reaction CH3C(CH2)CH2* → tmm* + H* on Al-terminated NiAl(100), tmm: trimethylenemethane by harmonic transition-state theory on RPBE//rev-vdW-DF2 → log10 k_fwd (s⁻¹) at 200 °C 5.8, log10 k_fwd (s⁻¹) at 300 °C 7.1, log10 k_fwd (s⁻¹) at 400 °C 8.0, base-10 logarithm of the per-site reverse rate constant in s⁻¹ at 300 °C and unit coverages 1.6